Calculated properties

PBEsol+D3(BJ) predicts that a neutral In vacancy (site 4 of 4) in In7NP6 in Imm2 (28-atom cell, from the pure elements) (remark: doubtful: it includes the strain energy of another functional's geometry) has a ΔE_f of 4.30 eV.
PET-OMat-S (machine-learned potential) predicts that the point defect Nb_Fe⁰ in YNb2Fe2 in I4/mmm (relative to the pure elements, supercell of 25 atoms) has a ΔE_f of 1.61 eV.
PET-OMat-S (machine-learned potential) predicts that the point defect V_Fe⁰ (next to 6 Fe and 2 Rh) in Fe7Rh in Im-3m (Rh-rich environment, 32 atoms per supercell) has a ΔE_f of 2.05 eV.
DFT (PBEsol) predicts that the point defect V_Pu⁰ in MgCu2-type PuAl2 (Pu-rich environment, 24 atoms per supercell) (remark: doubtful) has a ΔE_f of 3.01 eV.
MACE-MPA-0 (machine-learned potential) predicts that the point defect As_i⁰ in InAl2NAs2 in I-4m2 (relative to the pure elements, supercell of 30 atoms) has a ΔE_f of 0.77 eV.
hybrid DFT (HSE06) gives the point defect Ga_Al⁰ (next to 4 P) in Ga3Al3P5As in P2 (relative to the pure elements, supercell of 24 atoms) (remark: doubtful: it includes the strain energy of another functional's geometry) a ΔE_f of 0.44 eV.
vdW-DF2 predicts that a neutral C vacancy in V2CGe in R3m (28-atom cell, from the pure elements) (remark: doubtful: it includes the strain energy of another functional's geometry) has a ΔE_f of 1.41 eV.
HSE06+D3(BJ) gives the point defect V_S⁰ (site 1 of 4) in Hf3Zr2S8Te2 in P-3m1 (relative to the pure elements, supercell of 45 atoms) (remark: doubtful: it includes the strain energy of another functional's geometry) a ΔE_f of 4.48 eV.
DFT (PBEsol) predicts that the point defect V_Al⁰ in Hf3Au2CuAl3 in P31m (relative to the pure elements, supercell of 27 atoms) has a ΔE_f of 2.43 eV.
r²SCAN+SOC gives the point defect B_i⁰ in ScZnGa5 in P4/mmm (relative to the pure elements, supercell of 28 atoms) (remark: doubtful: it includes the strain energy of another functional's geometry) a ΔE_f of 1.12 eV.
DFT (r2SCAN) predicts that a neutral Zr vacancy in HfZrTaSi6 in P2 (36-atom cell, from the pure elements) has a ΔE_f of 4.55 eV.
DFT (r2SCAN) predicts that a neutral C interstitial in MgY8S4 in C2/m (26-atom cell, from the pure elements) has a ΔE_f of -1.15 eV.